Simulation summary

SrCa3O4 [R-3m] / SevenNet-l3i5 (machine-learned potential) / C44: 65.00 GPa
hexagonal HfTiSbP [#186] / PET-OMat-S (machine-learned potential) / C44: 103.7 GPa
trigonal SnSi2Ge3 [#156] / PET-OMAD-S (machine-learned potential) / C44: 26.75 GPa / polycrystalline Poisson's ratio ν (Hill average): 0.285 / empirical-model Hv: 4.854 GPa / aggregate compressional wave velocity V_P: 4.808 km/s / shear sound speed (polycrystalline): 2.636 km/s / elastic Debye temperature θ_D: 305.5 K
rhombohedral ScZnAlO4 [#160] / SevenNet-0 (machine-learned potential) / C44: 59.65 GPa
tetragonal PbSn4SeTe4 [#139] / PET-OMat-S (machine-learned potential) / C44: 9.33 GPa / polycrystalline Poisson's ratio ν (Hill average): 0.288
rhombohedral ordered AlAs0.5Sb0.5 [#160] / MACE-MPA-0 (machine-learned potential) / C44: 24.63 GPa / polycrystalline Poisson's ratio ν (Hill average): 0.301 / empirical-model Hv: 4.190 GPa / aggregate compressional wave velocity V_P: 4.970 km/s / shear sound speed (polycrystalline): 2.651 km/s / elastic Debye temperature θ_D: 296.3 K
tetragonal ordered Ta0.75Nb0.25C [#123] / PET-MAD-S 1.6 (machine-learned potential) / C44: 84.53 GPa
Ga4PAs2Sb [P-42m] / GFN1-xTB (tight binding) / C44: 34.61 GPa / polycrystalline Poisson's ratio ν (Hill average): 0.297 / empirical-model Hv: 4.217 GPa / aggregate compressional wave velocity V_P: 4.462 km/s / shear sound speed (polycrystalline): 2.396 km/s / elastic Debye temperature θ_D: 273.1 K